Calculated properties

formula, space group, functional, result
LaPt₂Si₃, I4/mmm, r2SCAN, N(EF) including spin-orbit coupling 0.59 per eV per atom; spin-orbit-corrected cohesive energy E_coh 5.58 eV/atom
La₂Pt₂Au, P4/mbm, r2SCAN, N(EF) including spin-orbit coupling 0.64 per eV per atom
MoPt₉Zn₂, P4/mmm, r2SCAN, N(EF) including spin-orbit coupling 0.71 per eV per atom
Mg₃RhSn₃, P6₃/mmc, r2SCAN, N(EF) including spin-orbit coupling 0.27 per eV per atom
Pd3Cu6Au, P21/m, r2SCAN, N(EF) including spin-orbit coupling 0.30 per eV per atom
Hf3Zr13, Amm2, r2SCAN, N(EF) including spin-orbit coupling 0.74 per eV per atom; spin-orbit-corrected cohesive energy E_coh 5.66 eV/atom
Ta₄Nb₄Mo₃, C2/m, r2SCAN, N(EF) including spin-orbit coupling 0.99 per eV per atom
Ba₂Ag₁₂Sb₇, P3̄, r2SCAN, N(EF) including spin-orbit coupling 0.34 per eV per atom
C15 Laves phase BaPt₂, -, r2SCAN, N(EF) including spin-orbit coupling 0.49 per eV per atom
Sc₄BiPTe₂, P2/m, r2SCAN, N(EF) including spin-orbit coupling 0.53 per eV per atom
Sr₈GaSn₂, C2/m, r2SCAN, N(EF) including spin-orbit coupling 0.38 per eV per atom
Ba2In3Sn, Cm, r2SCAN, N(EF) including spin-orbit coupling 0.38 per eV per atom
TlAg₂InSe₄, I4̄, r2SCAN+rVV10, N(EF) including spin-orbit coupling 0.001 per eV per atom
Ca₄Ir, I4₁/amd, r2SCAN, N(EF) including spin-orbit coupling 0.53 per eV per atom; spin-orbit-corrected cohesive energy E_coh 3.20 eV/atom
FePd₅Au₄, P4/mmm, r2SCAN, N(EF) including spin-orbit coupling 0.52 per eV per atom
Hf₂Pd₄Cu₃, C2/m, r2SCAN, N(EF) including spin-orbit coupling 0.43 per eV per atom